Compound; Space group; Case; Theory; Remark; Result
MgScSn2; P4/mmm; -; r2SCAN+D3(BJ)-ATM; doubtful; mean Fermi velocity 6.335 10⁵ m/s
Zn2STe; P-4m2; +1.6% uniaxial strain along [001]; PBEsol on HSE06 bands + SOC; doubtful; "electron mobility at 300 K (mean over directions) 501.3 cm²/(V s); electron mobility at 300 K (along the stress) 546.2 cm²/(V s); electron mobility at 300 K (across the stress, on average) 478.8 cm²/(V s); hole mobility at 300 K (mean over directions) 164.3 cm²/(V s); hole mobility at 300 K (along the stress) 94.16 cm²/(V s); hole mobility at 300 K (across the stress, on average) 199.4 cm²/(V s)"
orthorhombic Y2NiAg; Amm2; +6.75% shear, axes [001] and [100]; DFT (PBEsol); -; calculated band gap 0.00 eV
rhombohedral RhCu; R-3m; -; DFT (r2SCAN); -; "resistivity times mean free path, ρλ (in the basal plane) 4.806 10⁻¹⁶ Ω m²; resistivity times mean free path, ρλ (along c) 5.553 10⁻¹⁶ Ω m²"